When MgNi$_2$O$_3$ (P-3m1) is calculated with GW (G0W0 from r2SCAN), the quasiparticle weight at conduction bottom is 0.69.